AlBN2 (P-4m2, tetragonal) was studied in r2SCAN meta-GGA, where its calculated band gap equals 3.22 eV.